First-principles data

With r2SCAN ΔSCF on r2SCAN+rVV10 geometries, we obtain for an Al atom (in AlClH2N; bonded to N and Cl, and to 2 N of the surface) of the adsorbed product of the step N-AlMeCl* + NH3 → N-AlCl(NH2)* + CH4 (earlier: AlMe2Cl monomer binds at N-H and loses Me as CH4) on (NH$_2$ + H)/AlN(10$\bar{1}$0) (one Al-NH$_2$ bond per top Al, one N-H bond per top N) (coverage 1.08 per nm²) (remark: its lab check passed, but had no case like this; its calibration, in a metal, may not carry over; the product may have lower forms) a core-level Al 2p3/2 binding energy (from the vacuum level of the adsorbate-free surface, calibrated to one measured line) of 78.14 eV.
Calculations on a Zn atom (bonded to 4 O at 1.87 to 2.10 Å) in amorphous InGaZnO4 (cooled at 3 K/ps) (defect-free, quenched sample 1) with HSE06 on r2SCAN geometries (remark: such values missed their lab check; a learned potential made the glass) yield a quadrupole coupling C_Q of ⁶⁷Zn of 24.6 MHz.
With B3LYP-D4/C-PCM, we obtain for the aqueous cleavage of the Ge-S bond of Ge(OH)3-SGeH3 (a cluster model of sulfur-passivated germanium) by F⁻ (3 further explicit waters, etchant at 1 mol/L, associative path) (remark: this method missed its lab check) a Gibbs energy rise at 25 °C (between the two points that set ωB97M-V's barrier) of 66.7 kJ/mol.
With r²SCAN, we obtain for an O atom (bonded to 3 Ga; 2.12 Å from the defect) at interstitial H (charge +1; as a hydroxyl; nearest metals Ga at 2.4 Å, In at 2.5 Å, Ga at 2.5 Å, Zn at 2.6 Å and Ga at 2.9 Å) in amorphous In-Ga-Zn oxide (In:Ga:Zn = 2:2:1) (remark: such values missed their lab check; a learned potential made the glass) a quadrupole coupling C_Q of ¹⁷O of 5.53 MHz and a field-gradient asymmetry η of 0.30.
Calculations on a surface Al atom (bonded to 5 O, and to Cl of the adsorbate; 2.0 Å below the adsorbate-free surface's top heavy atom) beside the adsorbed product of the step O-H* + HfCl4 → O-HfCl3* + HCl on a-Al$_2$O$_3$ with OH coverage of 7.2 nm⁻² (coverage 0.90 per nm²) with r2SCAN ΔSCF on r2SCAN+rVV10 geometries (remark: its lab check passed, but had no case like this; one small patch, and a learned potential made the glass; the surface is metastable, as it has a lower form; its calibration, in a metal, may not carry over; the product may have lower forms) yield a core-level Al 2p3/2 binding energy (from the vacuum level of the adsorbate-free surface, calibrated to one measured line) of 79.69 eV.
Calculations on MoHOF$_3$* dissociation to MoOF$_3$* + H* at the (110) surface of molybdenum with rev-vdW-DF2 (remark: this method puts whole depositions too far uphill) yield a reaction energy (each species adsorbed separately) of -0.67 eV.
Calculations on heavily doped InP (F-43m) with 1.56% substitution of P by S ([S] = 3.1×10²⁰ cm⁻³) (periodic array of neutral dopants, at the undoped r2SCAN+rVV10 lattice, no spin-orbit coupling) with TASK on r2SCAN geometries (remark: not checked against measurements) yield a shift of the valence band edge on doping (aligned at the host's cores) of -0.030 eV, a spectral weight kept by the valence band edge of 98 %, a share of the valence band edge on S of 0.4 %, a shift of the conduction band edge on doping (aligned at the host's cores) of -0.081 eV, a spectral weight kept by the conduction band edge of 94 % and a share of the conduction band edge on S of 1.8 %.
Calculations on an interstitial Li atom in OSG (SiCOH) with two methyl groups per three Si atoms (charge +1, Fermi level at mid-gap, mean over cells' lowest sites) with r²SCAN (remark: not checked against measurements; the glass is a bond-switching model) yield a solution energy (against bulk Li) of -1.51 eV and a solution energy (against a free Li atom) of -3.08 eV.
With r2SCAN with HSE06 band edges + a hydrogenic model with r2SCAN's band mass, we obtain for Rh$_{C}$ in 3C-silicon carbide (F$\bar{4}$3m) (remark: less sure for a partly filled d or f shell) a transition level above valence band (+1/0) of 2.19 eV and a transition level below conduction band (+1/0) of 0.04 eV.
With r²SCAN, we obtain for an ordered alloy formed by replacing 1 out of every 8 Ga atoms with Si in gallium arsenide (GaAs) (F$\bar{4}$3m) (neutral Ga7SiAs8 cell of symmetry F-43m, in tension along [111], other stresses relaxed) a strain energy (at 1% tensile strain) of 0.5 meV/atom, a strain energy (at 2.5% tensile strain) of 3.3 meV/atom, a strain energy (at 5% tensile strain) of 15.2 meV/atom, a strain energy (at 7.5% tensile strain) of 35.3 meV/atom, a strain energy (at 10% tensile strain) of 62.8 meV/atom and a strain energy (at 12.5% tensile strain) of 96.5 meV/atom.
Calculations on GaAs (F-43m) with S on 1.56% of the As sites (3.4×10²⁰ cm⁻³) (periodic array of neutral dopants, at the undoped r2SCAN lattice, no spin-orbit coupling) with r²SCAN (remark: the same calculation in HSE06 missed its lab check) yield a computed change in the band gap on doping (between the host-like band edges) of -0.064 eV.
With PBEsol on r2SCAN geometries, we obtain for the model's 39 Ta atoms bonded to six C in the electrode in a stack of monoclinic HfO$_2$(001) sandwiched between TaC(001) electrodes (remark: atoms' shifts narrowly missed their lab check; one small model of the interface) a mean initial-state Ta 4f binding-energy shift (relative to the mean line inside the electrode) of -0.03 eV, a lowest initial-state Ta 4f binding-energy shift (relative to the mean line inside the electrode) of -0.11 eV and a highest initial-state Ta 4f binding-energy shift (relative to the mean line inside the electrode) of 0.09 eV.
With scalar-relativistic r2SCAN, we obtain for a pair of neutral As and Te atoms in vacuum (lowest electronic state found, relative to the separate atoms) (remark: not checked against measurements) an interaction energy (1.4 Å apart) of 35.81 eV, an interaction energy (1.5 Å apart) of 22.80 eV, an interaction energy (1.6 Å apart) of 13.80 eV, an interaction energy (1.8 Å apart) of 3.428 eV, an interaction energy (2 Å apart) of -1.100 eV and an interaction energy (2.2 Å apart) of -2.717 eV.
With RPBE//rev-vdW-DF2, we obtain for cymene adsorbed on Ru(10-11) (cymene: p-cymene) (remark: the same calculation in rev-vdW-DF2 missed its lab check) an adsorption energy (negative if bound) of -0.57 eV and a formation energy (against CH4(g) and H2(g)) of 9.43 eV.
With ωB97M-V//r2SCAN+rVV10, we obtain for an inhibitor layer of butylamine (bound by BuNH2 + OH* → C4H10N* + H2O) on amorphous SiO$_2$ with 4.1×10¹⁴ OH/cm² (1.45 nm² cell) (remark: r2SCAN+rVV10 missed its lab check on layers' densities and losses; one patch of a glass that a learned potential made; the full layer is unfavourable at 200 °C and 100 Pa; the slab has a lower form; this layer may not form) a reaction energy per added molecule (from 2.8 to 3.4 per nm²) of 0.22 eV and a reaction energy per added molecule (from 3.4 to 4.1 per nm²) of 0.77 eV.
Calculations on C in place of one Al atom 4.2 Å below the Al/Ru-terminated RuAl(110) surface (C relaxes off the site) with r2SCAN+rVV10 on rescaled rev-vdW-DF2 geometries (remark: the same calculation in rev-vdW-DF2 missed its lab check on pure metals; the slab may have a lower magnetic state) yield a substitution energy (C taken from gaseous CH4 minus 2 H2, Al returned to solid Al) of 5.19 eV.
With PBE0-D3(BJ)//ωB97X-D3(BJ), we obtain for the reaction SiH$_3$(SH)(g) + e⁻ → SiH$_2$(SH)(g) + H⁻(g) (remark: not checked against measurements) a thermochemical threshold energy at 0 K of 3.02 eV.
Calculations on HF/β-Ga$_2$O$_3$(010) (reconstructed, initially bare, HF coverage 0.7 nm⁻²) (1.37 nm² cell) with r2SCAN+rVV10 (remark: a rebuilt layer, which a real surface needn't reach; from a provisional projection) yield a mean ICOHP of the intact back bonds to O before the modification (surface Ga bonded to 1 F of the added atoms) of -5.03 eV and a mean ICOHP of the intact back bonds to O after the modification (surface Ga bonded to 1 F of the added atoms) of -5.08 eV.
With RPBE//rev-vdW-DF2, we obtain for the reaction CuCl* → Cu* + Cl* on Al-terminated θ-CuAl2(001) precovered with 3.4 CH3CH(CH2)CH3 per nm² (1.46 nm² cell) (remark: the surface itself rearranges; the layer rearranges into a higher form than its reference, and a lower one may exist; no saddle, as the path falls straight to the products) an energy of the proposed path's top above the adsorbed reactant of 0.04 eV, an energy of the proposed path's top above the separately adsorbed products of 0.84 eV and an energy of the proposed path's top relative to the gas-phase reactant of -2.16 eV.
Calculations on Al$_{Ge}$ in α-quartz germanium dioxide (P3$_1$21) (with the pure elements as reservoirs) with HSE (remark: not converged with the cell's size; not checked against measurements) yield a formation energy with Fermi level at valence band top (charge +3) of -4.78 eV.
Calculations on a free-standing 3.99 nm thick (110) film of CoAl (Pm-3m) (20 atomic layers, 300 K, current along [001], by projection on atomic spheres) with GGA-PBEsol yield a share of the ballistic conductance (layer 1 from the top, Al/Co) of 10.3 %, a share of the ballistic conductance (layer 2 from the top, Al/Co) of 5.5 %, a share of the ballistic conductance (layer 3 from the top, Al/Co) of 4.3 %, a share of the ballistic conductance (layer 4 from the top, Al/Co) of 3.9 %, a share of the ballistic conductance (layer 5 from the top, Al/Co) of 4.2 % and a share of the ballistic conductance (layer 6 from the top, Al/Co) of 4.2 %.
Calculations on the surface vacancy on fcc Cu(100) (ideal cut) with r²SCAN (remark: not checked against measurements) yield a Vineyard attempt frequency of 30 THz and a magnitude of the saddle's imaginary frequency of 1.5 THz.
Calculations on the reaction 2 TiI4(g) + SiCl4(g) + 4 H2(g) → TiSi(s) + TiCl4(g) + 8 HI(g) with ωB97M-V with measured sublimation enthalpies and rev-vdW-DF2's formation energy of the solid (remark: this method missed its lab check) yield a reaction enthalpy at 298 K of 3.93 eV.
Calculations on the reaction 6 AlH3(N(CH3)3)(g) + Ru(CO)4(g) → RuAl6(s) + 6 N(CH3)3(g) + 4 CO(g) + 9 H2(g) with r2SCAN+rVV10//rev-vdW-DF2 (remark: this method missed its lab check, putting depositions too far uphill) yield an electronic reaction energy of -0.13 eV, a reaction free energy with each gas at 1 bar (200 °C) of -7.65 eV, a reaction free energy with each gas at 1 bar (300 °C) of -9.09 eV and a reaction free energy with each gas at 1 bar (400 °C) of -10.55 eV.
Calculations on dissociation of adsorbed CCN into C2* and N* on Al-terminated Al$_3$Ti(110) with RPBE//rev-vdW-DF2 yield an activation barrier from the adsorbed reactant of 1.79 eV.
Calculations on a free-standing 0.66 nm thick (111) film of Rh (Fm-3m) (3 atomic layers, with 8 H atoms/nm² adsorbed in an ordered layer on the top face) with RPBE on rescaled r2SCAN geometries (remark: functionals differ widely on its moments) yield a density of states at the Fermi level (per atom of the conductor) of 1.85 states/(eV atom).
With rev-vdW-DF2 with HSE06 band edges, we obtain for Zr$_{Mo}$ in rhombohedral molybdenum disulfide (with the pure elements as reservoirs) (remark: not checked against measurements) a formation energy with Fermi level in mid gap of -1.08 eV and a most stable charge with Fermi level in mid gap of -2 e.
With ωB97M-V/SMD//B3LYP-D4 with no outer waters, we obtain for the aqueous conversion of [Zn(C2O4)(OH)(H2O)2]⁻ (distorted trigonal bipyramidal, singlet, ligand bound by 2 carboxyl O) to [Zn(C2O4)(OH)(H2O)]⁻ (tetrahedral, singlet, ligand bound by 2 carboxyl O) (balanced by liquid water; ligand, in any protonation state: oxalate) (remark: not checked against measurements) a standard Gibbs energy change at 25 °C of -1.8 kJ/mol.
Calculations on an O atom (bonded to 1 Ga and 3 Zn; 2.48 Å from the defect) at an O vacancy (charge +2; the missing O was bonded to 1 Ga and 3 Zn; nearest metals Ga at 2.1 Å, Zn at 2.2 Å, Zn at 2.3 Å, Zn at 2.7 Å and Zn at 3.2 Å) in amorphous mixed oxide of indium, gallium and zinc in the atomic proportions 2:1:2 with HSE06 on r2SCAN geometries (remark: such values missed their lab check; a learned potential made the glass; includes a lasting rearrangement of the glass) yield a quadrupole coupling C_Q of ¹⁷O of -2.75 MHz.
With r²SCAN, we obtain for V_Ta on Ta$_2$Si(211) (CuAl$_2$ prototype, Si termination) (top atoms shifted to the lowest form found in the cut's own cell) (remark: not checked against measurements; a lower form of the defect may exist; may include the magnetism of the slab's underside; uses lower magnetic states in which it wasn't relaxed; this form of the face wouldn't be stable in equilibrium) an effective formation energy (against the bulk, stoichiometric crystal at 300 °C) of 1.43 eV.
With RPBE on rescaled rev-vdW-DF2 geometries, we obtain for F at a subsurface interstitial site of Pt(111) (2.1 F atoms/nm², most stable site up to 2.15 Å deep) (remark: the same calculation in rev-vdW-DF2 missed its lab check on pure metals; metastable, as a structure with a displaced host atom lies lower) an absorption energy (F taken from gaseous HF minus ½ H2, negative if exothermic) of 4.85 eV and an energy relative to F on the surface of 3.96 eV.
Calculations on an O atom (bonded to 2 In, 1 Ga and 1 Zn; 2.67 Å from the defect) at an O vacancy holding two H (charge 0; as two H on metals; the missing O was bonded to 2 In and 1 Ga; nearest metals In at 1.8 Å, Ga at 2.1 Å, In at 2.4 Å, Ga at 3.1 Å and Zn at 3.4 Å) in amorphous In-Ga-Zn oxide (In:Ga:Zn = 3:1:2) with LAK on r2SCAN geometries (remark: such values missed their lab check; a learned potential made the glass; includes a lasting rearrangement of the glass) yield a quadrupole coupling C_Q of ¹⁷O of -2.12 MHz.